Simulation summary

crystal & space group & case & theory & result & measured \\
\hline
body-centered cubic Mo & - & - & DFT (PBE) & a-axis length 3.160 angstrom & a = 3.147 Å (powder, 298 K, X-ray diffraction) \\
Ba2SnTiO6 & Fm-3m & Ta substituting for Sn, 1 in 4 & PET-OMat-S (machine-learned potential) & substitutional energy -4.5 eV & - \\
Bi2InSbTe6 & Pm & - & MACE-MPA-0+D3(BJ) (machine-learned potential) & formation enthalpy -0.2 eV atom⁻¹ & - \\
CsCl-type AlRu & - & (110) face, 6.3 Å thick film & BLYP & WF 4.4 eV & - \\
TiSi2-type TiGe₂ & - & (100) face, 8.7 Å thick film & DFT-LDA & WF 4.2 eV & - \\
ZnSnCTe & R3m, no. 160 & (112̄0) face, 7.6 Å thick film & WC & ionization potential (IP) 4.9 eV & - \\
Sn₂GeSe₆ & C2/m, no. 12 & - & PET-OMat-S+D3(BJ) (machine-learned potential) & lowest zone-center optical phonon frequency (negative if imaginary) 50.68 cm^-1 & - \\
Cd₄As₂S & P3m1, no. 156 & (112̄0) face, 4.4 Å thick film & DFT (PBE) & EA 3.2 eV & - \\
Co₃Au & Pm3̄m, no. 221 & - & DFT (PBEsol) & a-axis length 3.647 angstrom & - \\
LaYO3 & P3m1 & - & DFT (PBEsol) & computed largest eigenvalue gap in the neighborhood of the Fermi level 3.990 eV; computed gap between the highest occupied and lowest unoccupied levels 3.990 eV & - \\
Ga2AlAs3 & Imm2 & (010) surface, 6.0 Å film & PBE+rVV10L & EA 5.0 eV & - \\
ordered Ge₀.₅Si₀.₅O₂ & Cmmm, no. 65 & (100) face, 15.3 Å thick film & WC & computed electronic band gap 2.7 eV & - \\
CuRh₂Se₄ & I4₁/amd, no. 141 & neutral Rh vacancy, supercell of 28 atoms & DFT (PBEsol) & D(E) averaged from about 0.4 eV below to about 0.4 eV above EF 0.521 states/eV per atom & - \\
ordered GaSb₀.₂P₀.₆As₀.₂ & P1, no. 1 & - & DFT (PBE) & electron effective mass m* 0.05 m0 & - \\
ordered In₀.₅Al₀.₂₅Ga₀.₂₅As₀.₂₅Sb₀.₇₅ & Amm2, no. 38 & - & DFT (PBEsol) & formation enthalpy -0.1 eV atom⁻¹ & - \\
SnBiSbTe4 & - & neutral Te vacancy (next to 3 Sb and 3 Sn) in a sheet, 28-atom cell, from the pure elements & PET-OMAD-S+D3(BJ) (machine-learned potential) & formation energy 1.8 eV & - \\